Calculated properties

formula  space group  case  theory  remark  result
uzonite (tetraarsenic pentasulfide)  -  at 2 GPa  PET-MAD-S 1.6+D3(BJ) (machine-learned potential)  without LO-TO splitting  highest phonon wavenumber at q = 0 (without LO–TO splitting) 372 1/cm
Nb6Cr  C2/m, #12  +0.5% uniaxial strain along [100]  r2SCAN  -  calculated bandgap 0.00 eV